We ran PBE0-D3(BJ)//ωB97X-D3(BJ) on the gas-phase dissociation MoEtCl4 → MoEtCl3 + Cl (remark: not checked against measurements) and found that its bond dissociation energy at 0 K is 2.16 eV.
We ran r2SCAN-D4//ωB97X-D3(BJ) on the gas-phase dissociation GaFI → GaF + I (remark: not checked against measurements) and found that its bond dissociation energy at 0 K is 0.98 eV.
When the gas-phase dissociation Au(PMe3) → Au + PMe3 is calculated with B2GP-PLYP-D3(BJ)//ωB97X-D3(BJ) (remark: not checked against measurements), the bond dissociation energy at 0 K is 1.48 eV.
When the gas-phase dissociation Ge(iPr)Cl3 → GeCl3 + iPr is calculated with r2SCAN-D4//ωB97X-D3(BJ) (remark: not checked against measurements), the bond dissociation energy at 0 K is 2.82 eV.
When the gas-phase dissociation GeCl2(OtBu) → GeCl(OtBu) + Cl is calculated with B2GP-PLYP-D3(BJ)//ωB97X-D3(BJ) (remark: not checked against measurements), the bond dissociation energy at 0 K is 1.86 eV.
When bond breaking in a free CuH molecule to give neutral Cu and H atoms is calculated with PBE0-D3(BJ)//ωB97X-D3(BJ) (remark: not checked against measurements), the bond dissociation energy at 0 K is 2.55 eV.
We ran PBE0-D3(BJ)//ωB97X-D3(BJ) on the gas-phase dissociation Ti(C5Me5)(OMe) → Ti(C5Me5) + OCH3 (remark: not checked against measurements; a ground state's spin is unsure) and found that its bond dissociation energy at 0 K is 4.82 eV.
We ran PBE0-D3(BJ)//ωB97X-D3(BJ) on gas-phase Rh(CO)(N2) fragmentation yielding Rh(N2) and CO (remark: not checked against measurements) and found that its bond dissociation energy at 0 K is 2.19 eV.
When the gas-phase dissociation InH(OH) → In(OH) + H is calculated with r2SCAN-D4//ωB97X-D3(BJ) (remark: not checked against measurements), the bond dissociation energy at 0 K is 1.02 eV.
When gas-phase AlF(NH2)2 fragmentation yielding AlF(NH2) and NH2 is calculated with PBE0-D3(BJ)//ωB97X-D3(BJ) (remark: not checked against measurements), the bond dissociation energy at 0 K is 4.39 eV.
We ran PBE0-D3(BJ)//ωB97X-D3(BJ) on the gas-phase dissociation Te(SiMe3)Cl → TeCl + SiMe3 (remark: not checked against measurements) and found that its bond dissociation energy at 0 K is 2.83 eV.
When the gas-phase dissociation Si(OMe)(OEt) → Si(OEt) + OCH3 is calculated with ωB97M-V//ωB97X-D3(BJ) (remark: not checked against measurements), the bond dissociation energy at 0 K is 4.78 eV.
When cleavage of the PO–H bond in gas-phase P(O)H is calculated with CCSD(T)//ωB97X-D3(BJ) (remark: not checked against measurements), the bond dissociation energy at 0 K is 2.79 eV.
When cleavage of the NH2–I bond in gas-phase NH2I is calculated with CCSD(T)//ωB97X-D3(BJ) (remark: not checked against measurements), the bond dissociation energy at 0 K is 1.79 eV.
When the gas-phase dissociation InMe(tBu) → InMe + tBu is calculated with CCSD(T)//ωB97X-D3(BJ) (remark: not checked against measurements), the bond dissociation energy at 0 K is 0.69 eV.
When cleavage of the IrHCl2–Cl bond in gas-phase IrHCl3 is calculated with B2GP-PLYP-D3(BJ)//ωB97X-D3(BJ) (remark: not checked against measurements), the bond dissociation energy at 0 K is 2.45 eV.